DFT results

B3LYP-D4/C-PCM gives INT2 for Ga–As cleavage by HCl in the GaAs cluster model GaCl₂(H₂O)-AsH₂ in aqueous solution (3 further explicit waters, etchant at 1 mol/L, its parts already together, a path on which the metal first binds the new group; at this point: with the bond whole and a new group other than water on the metal) a Ga-As distance (bond to the leaving group) of 2.719 Å.